Sr2Pd6As in C2/m was studied in r2SCAN, where its mean Bader basin volume (Sr) equals 17.1 Å³, its mean Bader basin volume (Pd) equals 20.0 Å³ and its mean Bader basin volume (As) equals 17.7 Å³.
Sr6IrPd in C2/m was studied in r2SCAN+rVV10, where its mean Bader basin volume (Sr) equals 35.8 Å³, its mean Bader basin volume (Ir) equals 62.6 Å³ and its mean Bader basin volume (Pd) equals 56.3 Å³.
Within r2SCAN+U, CsPu2F8 in C2/m is found to have a mean Bader basin volume (Cs) of 32.0 Å³, a mean Bader basin volume (Pu) of 16.2 Å³ and a mean Bader basin volume (F) of 14.6 Å³.
Within r2SCAN, CeTh3N4 in Cmmm is found to have a mean Bader basin volume (Ce) of 19.0 Å³, a mean Bader basin volume (Th) of 20.2 Å³ and a mean Bader basin volume (N) of 14.4 Å³.
Ba2Au6InAl in C2/m was studied in r2SCAN, where its mean Bader basin volume (Ba) equals 28.7 Å³, its mean Bader basin volume (Au) equals 29.1 Å³, its mean Bader basin volume (In) equals 20.9 Å³ and its mean Bader basin volume (Al) equals 6.8 Å³.
Within r2SCAN, CaTlH in P4/nmm is found to have a mean Bader basin volume (Ca) of 14.5 Å³, a mean Bader basin volume (Tl) of 35.2 Å³ and a mean Bader basin volume (H) of 11.6 Å³.
BaSrNi2P2 in P-3m1 was studied in r2SCAN, where its mean Bader basin volume (Ba) equals 25.5 Å³, its mean Bader basin volume (Sr) equals 18.3 Å³, its mean Bader basin volume (Ni) equals 16.7 Å³ and its mean Bader basin volume (P) equals 24.1 Å³.
Rb4KPu3O12 in I4/m was studied in r2SCAN+U, where its mean Bader basin volume (Rb) equals 23.8 Å³, its mean Bader basin volume (K) equals 17.1 Å³, its mean Bader basin volume (Pu) equals 13.7 Å³ and its mean Bader basin volume (O) equals 15.2 Å³.
Yb in P6_3/mmc was studied in r2SCAN, where its mean Bader basin volume (Yb) equals 34.9 Å³.
Within r2SCAN+rVV10, MgSe2 in P6_3/mmc is found to have a mean Bader basin volume (Mg) of 6.2 Å³ and a mean Bader basin volume (Se) of 33.6 Å³.
Within r2SCAN, K3Ag2PbF9 in P-3m1 is found to have a mean Bader basin volume (K) of 21.7 Å³, a mean Bader basin volume (Ag) of 15.8 Å³, a mean Bader basin volume (Pb) of 17.2 Å³ and a mean Bader basin volume (F) of 16.7 Å³.
Within r2SCAN, Ca6SbO8 in Fm-3m is found to have a mean Bader basin volume (Ca) of 12.0 Å³, a mean Bader basin volume (Sb) of 11.8 Å³ and a mean Bader basin volume (O) of 16.9 Å³.